amorphous In-Ga-Zn oxide (In:Ga:Zn = 2:1:3), O atom (bonded to 1 In and 2 Zn; 3.04 Å from the defect) at an O vacancy (charge +2; the missing O was bonded to 2 In and 2 Zn; nearest metals Zn at 2.1 Å, In at 2.3 Å, In at 2.3 Å, Zn at 2.4 Å and Zn at 3.5 Å); LAK on r²SCAN geometries (remark: such values missed their lab check; a learned potential made the glass); electric quadrupole coupling constant C_Q of the O-17 nucleus 4.86 MHz
polar orthorhombic (Pca21) ZrO2 with Ca on 6.25% of the cation sites and W on 6.25% of the cation sites, stress-free, one quasi-random Zr28Ca2W2O64 cell, uniform polarization reversal with oxygen crossing the cation planes, through Pbcm; DFT-LDA (remark: the same calculation in r2SCAN+rVV10 missed its lab check; real films switch at far lower fields); intrinsic coercive field from the maximum slope of the switching path, forward 14.8 MV/cm; intrinsic coercive field from max. dE/dP along the path, backward switching 15.3 MV/cm